Simulation summary

formula & space group & method & result \\
\hline
K2P3 & Fmmm & r2SCAN+rVV10 & electrons per atom (filled shells, K 3p) 6.0; band centre from the valence band top (filled shells, K 3p) -14.76 eV; electrons per atom (filled shells, P 3p) 3.8; band centre from the valence band top (filled shells, P 3p) -3.53 eV \\
monoclinic C$_{10}$H$_{12}$N$_{6}$O & C2/c & r2SCAN+rVV10 & electrons per atom (filled shells, N 2p) 3.1; band centre from the valence band top (filled shells, N 2p) -4.25 eV \\
LaTcRhSi2 & I-4m2 & DFT (r2SCAN) & electrons per atom (filled shells, Rh 4d) 8.4; band centre from the Fermi level (filled shells, Rh 4d) -3.09 eV; electrons per atom (filled shells, Si 3p) 2.7; band centre from the Fermi level (filled shells, Si 3p) -3.36 eV \\
tetragonal Ga$_{3}$Rh$_{2}$Co & P4/mmm & DFT (r2SCAN) & electrons per atom (filled shells, Ga 4p) 2.2; band centre from the Fermi level (filled shells, Ga 4p) -4.76 eV \\
ZrAl2Ge & I4/mmm & DFT (r2SCAN) & electrons per atom (filled shells, Zr 4d) 3.5; band centre from the Fermi level (filled shells, Zr 4d) -2.73 eV; electrons per atom (filled shells, Al 3p) 2.1; band centre from the Fermi level (filled shells, Al 3p) -3.95 eV; electrons per atom (filled shells, Ge 4s) 1.4; band centre from the Fermi level (filled shells, Ge 4s) -8.99 eV \\
tetragonal Ga$_{6}$CoSr & P4/mmm & DFT (r2SCAN) & electrons per atom (filled shells, Co 3d) 8.0; band centre from the Fermi level (filled shells, Co 3d) -1.22 eV; electrons per atom (filled shells, Ga 4s) 1.1; band centre from the Fermi level (filled shells, Ga 4s) -6.55 eV; electrons per atom (filled shells, Ga 4p) 2.2; band centre from the Fermi level (filled shells, Ga 4p) -3.44 eV \\
LaVGe & P4/nmm & DFT (r2SCAN) & electrons per atom (filled shells, La 5d) 2.2; band centre from the Fermi level (filled shells, La 5d) -1.72 eV; electrons per atom (filled shells, La 4f) 0.1; band centre from the Fermi level (filled shells, La 4f) -1.28 eV; electrons per atom (filled shells, V 3d) 3.8; band centre from the Fermi level (filled shells, V 3d) -1.33 eV \\
Sr5Pt2Sn & I4/mcm & DFT (r2SCAN) & electrons per atom (filled shells, Pt 5d) 9.5; band centre from the Fermi level (filled shells, Pt 5d) -2.97 eV; electrons per atom (filled shells, Sn 5s) 1.8; band centre from the Fermi level (filled shells, Sn 5s) -7.07 eV; electrons per atom (filled shells, Sn 5p) 4.2; band centre from the Fermi level (filled shells, Sn 5p) -1.56 eV \\
monoclinic InCu$_{2}$F$_{8}$ & C2/m & DFT (r2SCAN) & electrons per atom (filled shells, F 2p) 5.6; band centre from the Fermi level (filled shells, F 2p) -3.28 eV \\
orthorhombic NiLiN & Pmc2$_{1}$ & DFT (r2SCAN) & electrons per atom (filled shells, Ni 3d) 8.4; band centre from the valence band top (filled shells, Ni 3d) -2.07 eV; electrons per atom (filled shells, N 2p) 4.4; band centre from the valence band top (filled shells, N 2p) -3.29 eV \\
tetragonal Ir$_{2}$KAs$_{2}$ & I4/mmm & DFT (r2SCAN) & electrons per atom (filled shells, K 3p) 6.0; band centre from the Fermi level (filled shells, K 3p) -15.51 eV; electrons per atom (filled shells, Ir 5d) 7.9; band centre from the Fermi level (filled shells, Ir 5d) -3.70 eV; electrons per atom (filled shells, As 4s) 1.7; band centre from the Fermi level (filled shells, As 4s) -12.18 eV \\
tetragonal ZrBaN$_{2}$ & P4/nmm & DFT (r2SCAN) & electrons per atom (filled shells, Ba 5p) 5.9; band centre from the valence band top (filled shells, Ba 5p) -12.26 eV; electrons per atom (filled shells, Zr 4d) 2.3; band centre from the valence band top (filled shells, Zr 4d) -2.59 eV; electrons per atom (filled shells, N 2p) 4.3; band centre from the valence band top (filled shells, N 2p) -1.73 eV \\
orthorhombic MoBi$_{2}$O$_{6}$ & Pbca & DFT (r2SCAN) & electrons per atom (filled shells, O 2p) 4.9; band centre from the valence band top (filled shells, O 2p) -2.49 eV \\
hexagonal RhTaGe & P$\bar{6}$m2 & DFT (r2SCAN) & electrons per atom (filled shells, Ge 4p) 2.9; band centre from the Fermi level (filled shells, Ge 4p) -4.42 eV \\
monoclinic Bi$_{11}$Sb & Cm & r2SCAN+rVV10 & electrons per atom (filled shells, Bi 6s) 1.9; band centre from the Fermi level (filled shells, Bi 6s) -10.93 eV; electrons per atom (filled shells, Bi 6p) 3.1; band centre from the Fermi level (filled shells, Bi 6p) -2.69 eV; electrons per atom (filled shells, Sb 5s) 1.8; band centre from the Fermi level (filled shells, Sb 5s) -9.15 eV \\
rhombohedral Ca$_{2}$SbAt & R$\bar{3}$m & r2SCAN+rVV10 & electrons per atom (filled shells, Sb 5s) 1.8; band centre from the valence band top (filled shells, Sb 5s) -7.96 eV; electrons per atom (filled shells, Sb 5p) 5.0; band centre from the valence band top (filled shells, Sb 5p) -0.95 eV; electrons per atom (filled shells, At 6p) 5.7; band centre from the valence band top (filled shells, At 6p) -3.60 eV \\
NaMoO3F & P21/m & DFT (r2SCAN) & electrons per atom (filled shells, Mo 4d) 3.3; band centre from the valence band top (filled shells, Mo 4d) -3.69 eV; electrons per atom (filled shells, O 2p) 4.7; band centre from the valence band top (filled shells, O 2p) -1.98 eV; electrons per atom (filled shells, F 2p) 5.7; band centre from the valence band top (filled shells, F 2p) -2.09 eV \\
tetragonal NpRb$_{2}$S$_{4}$ & I4/mmm & r2SCAN+rVV10 & electrons per atom (filled shells, Rb 4p) 6.0; band centre from the valence band top (filled shells, Rb 4p) -10.15 eV; electrons per atom (filled shells, Np 6d) 2.9; electrons per atom (filled shells, Np 5f) 4.0; band centre from the valence band top (filled shells, Np 5f) -1.36 eV; electrons per atom (filled shells, S 3p) 4.5 \\
cubic TiCu$_{3}$Ba$_{4}$O$_{9}$ & Pm$\bar{3}$n & r2SCAN+U & electrons per atom (filled shells, O 2p) 5.2; band centre from the valence band top (filled shells, O 2p) -2.27 eV \\
CrB-type RuTh & - & DFT (r2SCAN) & electrons per atom (filled shells, Th 6d) 2.7; band centre from the Fermi level (filled shells, Th 6d) -2.29 eV; electrons per atom (filled shells, Th 5f) 0.6; band centre from the Fermi level (filled shells, Th 5f) -1.61 eV; electrons per atom (filled shells, Ru 4d) 7.4; band centre from the Fermi level (filled shells, Ru 4d) -2.08 eV \\
monoclinic CsAuI$_{4}$O$_{12}$ & C2 & DFT (r2SCAN) & electrons per atom (filled shells, Cs 5p) 6.0; band centre from the valence band top (filled shells, Cs 5p) -5.18 eV; electrons per atom (filled shells, Au 5d) 8.8; band centre from the valence band top (filled shells, Au 5d) -3.36 eV; electrons per atom (filled shells, I 5p) 2.3; band centre from the valence band top (filled shells, I 5p) -4.76 eV \\
langbeinite-type K$_{2}$Mn$_{2}$S$_{3}$O$_{12}$ & - & r2SCAN+U & electrons per atom (filled shells, K 3p) 6.0; band centre from the valence band top (filled shells, K 3p) -12.39 eV; electrons per atom (filled shells, Mn 3d) 5.1; band centre from the valence band top (filled shells, Mn 3d) -1.81 eV; electrons per atom (filled shells, S 3p) 1.2; band centre from the valence band top (filled shells, S 3p) -7.11 eV \\
orthorhombic Ni$_{2}$Y$_{2}$Ge$_{3}$ & Cmcm & DFT (r2SCAN) & electrons per atom (filled shells, Y 4d) 2.3; band centre from the Fermi level (filled shells, Y 4d) -2.77 eV; electrons per atom (filled shells, Ni 3d) 8.9; band centre from the Fermi level (filled shells, Ni 3d) -1.92 eV; electrons per atom (filled shells, Ge 4s) 1.3; band centre from the Fermi level (filled shells, Ge 4s) -9.16 eV \\
Ni4RhGa5 & P4/mmm & DFT (r2SCAN) & electrons per atom (filled shells, Ni 3d) 8.9; band centre from the Fermi level (filled shells, Ni 3d) -2.20 eV; electrons per atom (filled shells, Rh 4d) 8.4; band centre from the Fermi level (filled shells, Rh 4d) -3.13 eV; electrons per atom (filled shells, Ga 4s) 1.0; band centre from the Fermi level (filled shells, Ga 4s) -7.96 eV \\
tetragonal Al$_{8}$Fe$_{4}$U & I4/mmm & DFT (r2SCAN) & electrons per atom (filled shells, Al 3p) 2.2; band centre from the Fermi level (filled shells, Al 3p) -3.74 eV \\
Rb5AgBi2 & R-3m & r2SCAN+rVV10 & electrons per atom (filled shells, Bi 6p) 4.6; band centre from the valence band top (filled shells, Bi 6p) -0.66 eV \\
tetragonal InAg$_{9}$Mg$_{2}$ & P4/mmm & DFT (r2SCAN) & electrons per atom (filled shells, Ag 4d) 9.9; band centre from the Fermi level (filled shells, Ag 4d) -5.07 eV; electrons per atom (filled shells, In 5s) 1.5; band centre from the Fermi level (filled shells, In 5s) -5.85 eV; electrons per atom (filled shells, In 5p) 2.7; band centre from the Fermi level (filled shells, In 5p) -3.21 eV \\
rhombohedral Fe$_{7}$Mn$_{2}$Y$_{3}$ & R$\bar{3}$m & DFT (r2SCAN) & electrons per atom (filled shells, Y 4d) 2.4; band centre from the Fermi level (filled shells, Y 4d) -1.85 eV; electrons per atom (filled shells, Mn 3d) 5.7; band centre from the Fermi level (filled shells, Mn 3d) -2.24 eV; electrons per atom (filled shells, Fe 3d) 6.7; band centre from the Fermi level (filled shells, Fe 3d) -2.26 eV \\
orthorhombic RhLaN$_{3}$ & Cmmm & DFT (r2SCAN) & electrons per atom (filled shells, La 5d) 1.5; band centre from the Fermi level (filled shells, La 5d) -3.01 eV; electrons per atom (filled shells, La 4f) 0.2; band centre from the Fermi level (filled shells, La 4f) -2.12 eV; electrons per atom (filled shells, Rh 4d) 7.7; band centre from the Fermi level (filled shells, Rh 4d) -2.59 eV \\
triclinic Mn$_{8}$TaSc$_{3}$ & P1 & DFT (r2SCAN) & electrons per atom (filled shells, Sc 3d) 2.0; band centre from the Fermi level (filled shells, Sc 3d) -1.58 eV; electrons per atom (filled shells, Ta 5d) 4.2; band centre from the Fermi level (filled shells, Ta 5d) -1.77 eV; electrons per atom (filled shells, Mn 3d) 5.7; band centre from the Fermi level (filled shells, Mn 3d) -2.82 eV \\
orthorhombic InZn$_{2}$Ca$_{8}$ & Imm2 & DFT (r2SCAN) & electrons per atom (filled shells, Zn 3d) 10; band centre from the Fermi level (filled shells, Zn 3d) -6.91 eV; electrons per atom (filled shells, In 5s) 1.7; band centre from the Fermi level (filled shells, In 5s) -5.20 eV; electrons per atom (filled shells, In 5p) 4.0; band centre from the Fermi level (filled shells, In 5p) -1.18 eV \\
La4CuAl3O12 & Im-3m & DFT (r2SCAN) & electrons per atom (filled shells, La 5d) 1.1; band centre from the valence band top (filled shells, La 5d) -2.70 eV; electrons per atom (filled shells, La 4f) 0.2; band centre from the valence band top (filled shells, La 4f) -1.69 eV; electrons per atom (filled shells, Cu 3d) 8.8; band centre from the valence band top (filled shells, Cu 3d) -3.71 eV \\